{"compound": "Ag2BiO3", "space_group": "Pnna", "system": "r2SCAN structure, axes a < b < c", "method": "LAK", "remark": "its Fermi surface is small, so slight doping could change this greatly", "Sharvin conductance per unit area through the (111) plane [×10¹⁵ S/m²]": 0.0413}
{"compound": "gas-phase reaction Al(C2H5)2F → AlH(C2H5)F + C2H4", "method": "RPBE//PBE0-D3(BJ)", "remark": "the same calculation in ωB97M-V missed its lab check on main-group barriers", "ΔH‡_298 (single step) [kJ/mol]": 129.1}